Computed values

amorphous InGaZnO4 with a surface OH density of 6.9 nm⁻², C atom (in C2H5Zn; bonded to 3 H and C) of the adsorbed product of the step O-H* + ZnEt2 → O-ZnEt* + C2H6, θ = 0.86 nm⁻² by HSE06 ΔSCF on r2SCAN+rVV10 geometries (remark: not checked against measurements; one small patch, and a learned potential made the glass; the surface is metastable, as it has a lower form; the product may have lower forms) => core-level C 1s binding-energy shift (relative to C bonded to 3 H and C in gaseous ZnEt2) -0.93 eV
α-cristobalite SiO2(101) slab with single (Q3) silanols at a coverage of 4.9 nm⁻², O atom (in C6H15HfO3; bonded to C and Hf; one of 3 alike) of the adsorbed product of the step O-H* + Hf(OEt)4 → O-Hf(OEt)3* + EtOH, θ = 0.61 nm⁻² by r2SCAN on r2SCAN+rVV10 geometries (remark: the product may have lower forms) => ground-state q_Bader(O) -1.21 e, Bader atomic charge q(O) in the core-hole final state, hole charge counted -0.69 e, number of electrons gained by the adsorbate on core-hole formation from Bader analysis, which overestimates the charge transfer 0.12, difference between the highest and lowest initial-state O 1s shifts of like atoms 0.29 eV